r2SCAN ΔSCF on r2SCAN+rVV10 geometries predicts that a surface W atom (bonded to H and 10 W, and to C of the adsorbate; level with the adsorbate-free surface's top heavy atom) beside intact adsorbed (benzene)(1,3-cyclohexadiene)ruthenium on pristine W(110) (θ = 0.88 nm⁻²) (remark: its lab check passed, but had no case like this; partly dissociated, with a bond stretched by over 18%) has a core-level W 4f7/2 binding energy (from the Fermi level, calibrated to one measured line) of 31.11 eV, a core-level W 4f7/2 binding-energy shift (relative to the substrate's own line) of -0.28 eV, an initial-state part of the W 4f7/2 shift (relative to the substrate's own line) of -0.18 eV and a final-state (screening) part of the W 4f7/2 shift (relative to the substrate's own line) of -0.10 eV.